DFT results

Q: What does HSE06 on r2SCAN geometries give for an In atom (with a share of the trapped electrons; neighbours O at 2.05, 2.23, 2.37 and 2.63 Å; nearest metal In at 2.90 Å; 1.44 Å from the defect) at an O vacancy holding one H (charge -1; as H on metal; the missing O was bonded to 2 In and 1 Ga; nearest metals In at 1.4 Å, In at 1.8 Å, Ga at 2.3 Å, Zn at 3.4 Å and Zn at 3.4 Å) in amorphous In-Ga-Zn oxide (In:Ga:Zn = 1:3:2) (remark: such values missed their lab check, which had only other elements; a learned potential made the glass; metals trap two of the electrons, and in HSE06 such forms are almost never as stable as charge +1)?
A: The quadrupole coupling constant C_Q of ¹¹⁵In is -445 MHz and the η (EFG) is 0.36.

Task: estimate the scalar-relativistic r2SCAN result for an isolated neutral Cu–Re atom pair (lowest-energy electronic solution found).
Answer: energy difference ΔE between the second-lowest and lowest electronic configurations found at a separation of 0.35 Å 0.63 eV, energy difference ΔE between the second-lowest and lowest electronic configurations found at a separation of 0.5 Å 0.28 eV, energy difference ΔE between the second-lowest and lowest electronic configurations found at a separation of 0.6 Å 0.28 eV, energy difference ΔE between the second-lowest and lowest electronic configurations found at a separation of 0.9 Å 0.88 eV, energy difference ΔE between the second-lowest and lowest electronic configurations found at a separation of 1 Å 0.63 eV and energy difference ΔE between the second-lowest and lowest electronic configurations found at a separation of 1.1 Å 0.31 eV

Task: estimate the r2SCAN-D4/SMD//B3LYP-D4 result for aqueous-phase acidic hydrolysis of the silicon–nitrogen bond by H₃O⁺ in silicon nitride modeled as the Si(OH)₃-NH₂ cluster (microsolvated by 3 extra waters, 1 mol/L etchant, associative route) (remark: this method missed its lab check; the change with temperature is unreliable; ωB97M-V's Si-N barriers are far below those from measured etch rates).
Answer: decadic logarithm of the Eyring–Polanyi rate per bond in s⁻¹ at 80 °C with etchant at 1 mol dm⁻³ 9.2 and decadic logarithm of the Eyring–Polanyi rate per bond in s⁻¹ at 160 °C with etchant at 1 mol dm⁻³ 8.6

Q: What does scalar-relativistic r2SCAN give for an isolated neutral H–Rh atom pair (for the lowest state found, signed by the polarity of the rhodium end)?
A: The dipole moment at R = 1.2 Å is 1.41 D and the dipole moment at R = 1.3 Å is 1.59 D.

Task: estimate the transition-state theory on rev-vdW-DF2//r2SCAN+rVV10 result for the reaction HfI4 → HfI4* (between the inhibitors) at a full inhibitor layer of pyridine (bound by pyridine → C5H4N* + ½ H2; 4.7 per nm²), less one molecule per cell, on W(110) (clean surface) (1.48 nm² supercell, gas pressure 10 Pa) (remark: not checked against measurements; from a constrained structure, not a true saddle; the inhibitors move aside, over an unknown barrier; the top may be a constrained point on the way into the layer; with estimated vibrations).
Answer: base-10 logarithm of the per-site net rate in s⁻¹ at 150 °C, assuming no competing reactions 4.0, base-10 logarithm of the per-site net rate in s⁻¹ at 250 °C, assuming no competing reactions 3.0 and base-10 logarithm of the per-site net rate in s⁻¹ at 350 °C, assuming no competing reactions 0.3

Q: What does transition-state theory on optB88-vdW//r2SCAN+rVV10 give for the reaction [CH3O3S]* + Ru(tmm)(CO)3 → [CH3O3S]Ru(tmm)(CO)2* + CO (Ru(tmm)(CO)3 = tricarbonyl(trimethylenemethane)ruthenium) at a full inhibitor layer of methanesulfonic acid (bound by MeSO3H + OH* → CH3SO3* + H2O; 3.4 per nm²) on non-crystalline SiO₂ with 4.1 surface OH groups per square nanometer (1.45 nm² supercell, gas pressure 10 Pa) (remark: not checked against measurements; from a constrained structure, not a true saddle; one patch of a glass that a learned potential made; the slab has a lower form; with estimated vibrations)?
A: The base-10 logarithm of the per-site net rate in s⁻¹ at 150 °C, assuming no competing reactions is -20.0, the base-10 logarithm of the per-site net rate in s⁻¹ at 250 °C, assuming no competing reactions is -16.5 and the base-10 logarithm of the per-site net rate in s⁻¹ at 350 °C, assuming no competing reactions is -14.1.

Q: What does r2SCAN+rVV10 give for the band of the antisymmetric Hf-Cl stretch of Cl bonded to Hf (2 modes per cell) at the reacting site after the step HfCl4 → HfCl3* + Cl* on bare Cu(111) (0.9 nm² cell) (remark: such values missed their lab check in r2SCAN+rVV10; the product may have lower forms)?
A: The intensity-weighted average harmonic wavenumber is 366 cm-1.

Task: estimate the PBE0-D3(BJ) result for gaseous Ta(iPr)F4.
Answer: interatomic distance between the central tantalum atom and the carbon atom of the ligand 2.131 angstrom, minimum Ta-F distance from the central atom to a ligand 1.857 angstrom, longest Ta-F bond length, centre to ligand 1.879 angstrom, IAO partial charge of the central Ta atom 2.07 e and net atomic charge of the central tantalum atom by Bader partitioning 2.99 e

Q: What does ωB97M-V/C-PCM//B3LYP-D4 give for the aqueous cleavage of the Ge-O bond of Ge(OH)3-OSi(OH)3 (a cluster model of SiGe's oxide) by acid hydrolysis with H3O⁺ (3 further explicit waters, etchant at 1 mol/L, associative path) (remark: this method missed its lab check; probably too high, as the hydronium must stay beside the bond)?
A: The ΔG of the reactant complex vs. separated reactants (25 °C) is 34.2 kJ mol⁻¹, the G_rel of the 1st intermediate (adduct, T = 25 °C, referenced to separated reactants) is 49.5 kJ mol⁻¹, the Gibbs free energy change from the separated reactants to the second intermediate, an adduct, at 25 °C is 68.7 kJ mol⁻¹ and the ΔGPC relative to isolated reactants (T = 25 °C) is 48.3 kJ mol⁻¹.

Q: What does rev-vdW-DF2 give for TiSi(210) [Pnma, #62] (outer planes as cut: Ti2/Ti2/Si2/Si2 at depths of 0.0/0.5/0.6/2.3 Å, axes: 6.5 × 3.6 × 5.0 Å) (remark: not checked against measurements)?
A: The electron work function is 3.7 eV.

Task: estimate the LC-ωPBE-D3(BJ)/SMD//B3LYP-D4 result for the aqueous cleavage of the In-O bond of InF2(H2O)-OIn(OH)2(H2O) (a cluster model of In2O3) by HF with H3O⁺ (3 further explicit waters, etchant at 1 mol/L, its parts already together, a path on which the metal first binds the new group) (remark: this method missed its lab check; includes the metal's uptake of water; the metal may hold too few waters; forms with a further bridge, which can be much lower, were left out).
Answer: ΔG of the reactant complex vs. separated reactants (25 °C) -127.7 kJ mol⁻¹, Gibbs free energy of the first transition state (In-F bond formation) relative to the separated reactants at 25 °C -99.7 kJ mol⁻¹, Gibbs free energy change from the separated reactants to the bond-intact intermediate bearing a new non-water ligand on the metal center at 25 °C -143.0 kJ mol⁻¹ and ΔGPC relative to isolated reactants (T = 25 °C) -83.2 kJ mol⁻¹

Task: estimate the r2SCAN+rVV10 result for anatase TiO2 with 1 Be for Ti and 1 O vacancy in 8 formula units (lowest arrangement found, stress-free) (remark: this method missed its lab check; these methods wrongly put other TiO2 phases below rutile).
Answer: energy relative to rutile 17.7 meV per formula unit

Task: estimate the r2SCAN + Landauer transport result for Ta at the (101̄2)[12̄10] symmetric tilt boundary in hexagonal close-packed Ru (dopant on Ru site, 1.46 dopant atoms/nm²) (remark: this method missed its lab check on pure metals' clean boundaries; may not be converged).
Answer: ΔγGB (specific resistance change from the clean GB) 0.006 fΩ m², areal resistance 0.550 fΩ m², average probability of electron reflection 49.0 % and Landauer conductance per unit area 0.8898 ×10¹⁵ S/m²

Q: What does PBEsol give for the band of the C-C stretch of CH bonded to two C (the higher in wavenumber of 2 such; one mode per cell) at the reacting site after the step O-H* + Hf(MeCp)2Me(OMe) → O-Hf(MeCp)2(OMe)* + CH4 on (0001)-oriented α-Al₂O₃ with a hydroxylated surface (15.3 bridging OH sites/nm²) (A_cell = 1.4 nm²) (remark: the product may have lower forms)?
A: The mean bond distance of the stretching bonds is 1.389 angstrom.

Task: estimate the HSE06 result for the F-O pair (Fᵢ–Oᵢ) in diamond cubic Si [Fd3̄m, #227] (charge 0, spin 1/2, about Cs symmetry, nucleus: Si with 4 Si at 2.31 to 2.37 Å and 1 F at 2.49 Å, 2.33 Å from the atom with the most spin) (remark: this charge is never the stable one).
Answer: net spin within the atom's Voronoi cell 0.027 electrons, l = 0 projected spin population in the atom's PAW sphere 0.006 electrons, p-orbital spin population in the atom's PAW sphere 0.005 electrons and d-orbital spin population in the atom's PAW sphere 0.002 electrons

Task: estimate the harmonic transition-state theory on rev-vdW-DF2 result for cyclo[CCHCH(O)CHCHCH]* + * → cyclo[CCCH(O)CHCHCH]* + H* over Mo(321) (remark: this method missed its lab check on barriers).
Answer: log10 k_fwd (s⁻¹) at 200 °C 12.5, log10 k_fwd (s⁻¹) at 300 °C 12.7, log10 k_fwd (s⁻¹) at 400 °C 12.8 and log10 of the reverse rate coefficient in s⁻¹ per surface site at 300 °C, for unit coverages of the reacting species 3.6

Q: What does HSE06 ΔSCF give for an O atom (bonded to 3 Al at 1.77 to 2.01 Å; 4.1 Å from the defect's centre; 4.1 Å into the amorphous Al2O3 from the interface) at an O vacancy (charge +2; 5.2 Å into the amorphous Al2O3 from the interface) in a stack of amorphous Al₂O₃ on an amorphous InGa₃Zn₂O₈ substrate (remark: atoms' shifts narrowly missed their lab check; one small model of the interface)?
A: The O 1s core-level shift (CLS) referenced to the same atom in the defect-free cell is 1.99 eV.

Q: What does vdW-DF2 give for trisilylamine adsorbed on TiN(111), with a full layer of O in the places of the next N (coverage 1.08 per nm², intact) (remark: not checked against measurements; an idealized termination)?
A: The Ead (negative values indicate attraction to the surface) is -0.51 eV.

Q: What does r2SCAN+rVV10 on rev-vdW-DF2 geometries give for an ordered monolayer of the thiol C4H10S (R-SH → RS* + H*, R = butyl, H* on a surface anion) on pristine m-HfO₂(1̄11) (surface density 4.58 molecules per nm², 2 in each cell) (remark: not checked against measurements; protons moved, so the layer isn't quite the equation's product)?
A: The per-molecule reaction energy ΔEr (from the uncoated surface and gaseous reactant, ΔEr < 0 favorable) is -1.58 eV.

Task: estimate the PBE0-D3(BJ)//ωB97X-D3(BJ) result for the reaction AlCl₂(NH₃)(g) → AlCl₂(g) + NH₃(g) (remark: not checked against measurements).
Answer: BDE at 0 K 1.19 eV

Task: estimate the vdW-DF2 result for HI on the 0.25 ML fcc-O (2×2) precovered Ir(111) surface (adsorbed without dissociation, 0.98/nm²) (remark: not checked against measurements; at best metastable, as a reacted form is lower in r2SCAN+rVV10).
Answer: Ead (negative values indicate attraction to the surface) -0.50 eV

Task: estimate the r2SCAN result for heavily aluminum-doped 3C-SiC (F-43m, doping concentration 3.0×10²¹ cm⁻³, 6.25% C-site substitution) (neutral dopants in a periodic supercell, undoped r2SCAN lattice parameters) (remark: not checked against measurements).
Answer: direction-averaged linear strain of the lattice at zero stress 1.877 %, linear lattice strain per unit dopant concentration 6.21 Å^3 and theoretical energy gap change attributable purely to doping-induced lattice strain 0.037 eV

Q: What does HSE06 on r2SCAN geometries give for an In atom (bonded to 5 O and 1 H; to 6 O without the defect; 1.88 Å from the defect) at an O vacancy holding one H (charge -1; as H on metal; the missing O was bonded to 3 In and 1 Zn; nearest metals Zn at 1.9 Å, In at 2.2 Å, In at 2.6 Å, In at 3.1 Å and Zn at 3.7 Å) in amorphous In-Ga-Zn-O (In:Ga:Zn = 1:1:2) (remark: such values missed their lab check, which had only other elements; a learned potential made the glass; metals trap two of the electrons, and in HSE06 such forms are almost never as stable as charge +1; includes a lasting rearrangement of the glass)?
A: The quadrupole coupling constant C_Q of ¹¹⁵In is 206 MHz.

Task: estimate the PBE0-D3(BJ)//ωB97X-D3(BJ) result for the gas-phase dissociative electron attachment e⁻ + HfCp(OMe) → HfCp⁻ + OCH3 (remark: not checked against measurements).
Answer: thermochemical reaction threshold ΔE(0 K) 4.61 eV

Q: What does rev-vdW-DF2 give for Ag adsorbed on free-standing single-layer h-BN (remark: not checked against measurements)?
A: The formation energy for charge state q = 0, with μ_Ag from face-centered cubic Ag is 2.57 eV.

Q: What does r2SCAN give for Cu at the Σ7 (321)[-111] symmetric tilt grain boundary in fcc Al (substituting for Al, 0.84 solute atoms per nm²)?
A: The shortest Cu–Al interatomic distance is 2.49 angstrom and the increase in normal expansion over the pure, solute-free grain boundary is -0.06 angstrom.

Task: estimate the r2SCAN result for Fe [Im3̄m, #229] (tensile axis ∥ [111], all other σij = 0) (remark: functionals differ widely for this metal).
Answer: true stress at 1% elongation 2.57 GPa, true stress at 2.5% elongation 6.01 GPa, true stress at 5% elongation 10.4 GPa, true stress at 7.5% elongation 13.4 GPa, true stress at 10% elongation 16.3 GPa and true stress at 12.5% elongation 18.8 GPa

Q: What does r2SCAN give for an O atom (bonded to 3 In and 1 Zn at 2.08 to 2.18 Å) in InGaZnO₄ in a low-density amorphous state at 5.53 g/cm³ (quenched structure 5, no defects) (remark: such values missed their lab check; a learned potential made the glass)?
A: The C_Q (e²qQ/h) of ¹⁷O is 1.41 MHz and the η (EFG) is 0.66.

Task: estimate the ωB97M-V//PBE0-D3(BJ) result for the gas-phase reaction MgF2 + H2O → MgF(OH) + HF (remark: not checked against measurements).
Answer: reaction enthalpy change, ΔH_rxn (298 K) 56.6 kJ mol⁻¹, ΔGr at 298 K and 1 bar 53 kJ mol⁻¹, ΔGr at 500 K and 1 bar 50 kJ mol⁻¹ and ΔGr at 700 K and 1 bar 47 kJ mol⁻¹

Q: What does HSE06 (relaxed in HSE06) give for interstitial H₂ in amorphous Ga-Zn-O (Ga:Zn = 5:1) (n-type limit with EF at the CBM, vs. H₂ gas) (remark: a learned potential made the glass; not checked against measurements)?
A: The site-to-site scatter (one standard deviation) of formation energies beside voids, with H₂ remaining whole in charge state 0 is 0.13 eV.

Q: What does optB88-vdW//rev-vdW-DF2 give for Al(C₂H₅)Cl₂/γ-TiAl(110) (Al-terminated) (remark: the same calculation in rev-vdW-DF2 missed its lab check on binding energies)?
A: The Gibbs adsorption energy within the harmonic approximation at 200 °C and 10 Pa is -0.47 eV, the Gibbs adsorption energy within the harmonic approximation at 300 °C and 10 Pa is -0.20 eV and the Gibbs adsorption energy within the harmonic approximation at 400 °C and 10 Pa is 0.06 eV.

Q: What does r2SCAN on HSE06 geometries give for Al substituting for Ti (Al_Ti) in tetragonal SrTiO₃ [I4/mcm, #140] (charge 0, spin 1/2, about C1 symmetry, nucleus: O with 2 Ti at 1.95 to 2.01 Å and 2 Sr at 2.64 to 2.65 Å, 2.72 Å from the atom with the most spin) (remark: this charge is never the stable one; some of the distortion may be the host's own)?
A: The ¹⁷O quadrupolar coupling constant CQ is -1.50 MHz and the net spin within the atom's Voronoi cell is 0.081 electrons.